Calculations on Zr2GeSn (P3m1) with PBEsol yield an electronic DOS in a window of about ±0.2 eV centered on the Fermi energy of 0.750 states/eV per atom. Calculations on SnGeSi (P3m1) (uniaxially strained by -3% along [11-20], zero transverse strain) with r²SCAN yield an electronic DOS in a window of about ±0.2 eV centered on the Fermi energy of 0.023 states/eV per atom, an E_strained − E_unstrained of 9.598 meV per atom and a σ_uniaxial (tensile > 0) of -4.108 GPa. Calculations on Nb2AsP (Imm2) (+1.5% strain applied along the [010] axis) with PBE yield an electronic DOS in a window of about ±0.2 eV centered on the Fermi energy of 0.175 states/eV per atom. With PW91, we obtain for WTiV2Si4 (tungsten titanium vanadium silicide) (Pmm2) an electronic DOS in a window of about ±0.2 eV centered on the Fermi energy of 0.488 states/eV per atom. Calculations on VMoCl6 (vanadium molybdenum chloride) (P-31m) (+2% biaxial strain in (10-10), no Poisson relaxation) with rVV10 yield an electronic DOS in a window of about ±0.2 eV centered on the Fermi energy of 0.581 states/eV per atom, a spin polarisation of the electronic states near the Fermi level of 74.77 %, a maximum local spin moment of 1.554 Bohr magnetons, an E_strained − E_unstrained of 3.414 meV per atom and an avg. in-plane stress (+ = tension) of 1.024 GPa. Calculations on TaNb3P4 (tantalum niobium phosphide) (Pm) with AM05 yield an electronic DOS in a window of about ±0.2 eV centered on the Fermi energy of 0.696 states/eV per atom. Calculations on AuGa3 intermetallic (Pm-3n) (at a pressure of 10 GPa) with r2SCAN+SOC (remark: doubtful) yield an electronic DOS in a window of about ±0.2 eV centered on the Fermi energy of 0.358 states/eV per atom. With revPBE, we obtain for Rb4PCl (P-6m2) an electronic DOS in a window of about ±0.2 eV centered on the Fermi energy of 0.073 states/eV per atom. Calculations on SiAs2CSe5 (P3m1) (lattice parameters set to GeAs2CSe5 values) with rev-vdW-DF2 (remark: doubtful) yield an electronic DOS in a window of about ±0.2 eV centered on the Fermi energy of 0.278 states/eV per atom. Calculations on TaMoC2 (tantalum molybdenum carbide) (R-3m) with RPBE yield an electronic DOS in a window of about ±0.2 eV centered on the Fermi energy of 0.450 states/eV per atom and a ⟨vF⟩ of 5.625 10⁵ m/s. With optB86b-vdW, we obtain for TcO2 (technetium oxide) (P4_2/mnm) an electronic DOS in a window of about ±0.2 eV centered on the Fermi energy of 0.646 states/eV per atom and a structural energy difference relative to the P21/c form of 49.71 meV per atom. Calculations on AgIn intermetallic (P4/mmm) ((110) in-plane biaxial strain of +2%) with LDA yield an electronic DOS in a window of about ±0.2 eV centered on the Fermi energy of 0.326 states/eV per atom, a ⟨vF⟩ of 12.50 10⁵ m/s, an E_strained − E_unstrained of 4.048 meV per atom and an avg. in-plane stress (+ = tension) of 1.726 GPa. With PBE, we obtain for LaMg2 intermetallic (Fd-3m) (lattice parameters set to LaAl2 values) an electronic DOS in a window of about ±0.2 eV centered on the Fermi energy of 0.675 states/eV per atom. With PBE+D3(BJ), we obtain for 1T-PtSe2 (P-3m1) ((0001) in-plane biaxial strain of -4.5%) an electronic DOS in a window of about ±0.2 eV centered on the Fermi energy of 0.229 states/eV per atom, an E_strained − E_unstrained of 49.66 meV per atom and an avg. in-plane stress (+ = tension) of -8.721 GPa. Calculations on Ga2PBi (R3m) (uniaxially strained by -3% along [0001], zero transverse strain) with PBE+D3 yield an electronic DOS in a window of about ±0.2 eV centered on the Fermi energy of 0.136 states/eV per atom. With PBE+SOC, we obtain for Ti4InAlC2 (titanium indium aluminum carbide) (P-6m2) an electronic DOS in a window of about ±0.2 eV centered on the Fermi energy of 0.317 states/eV per atom.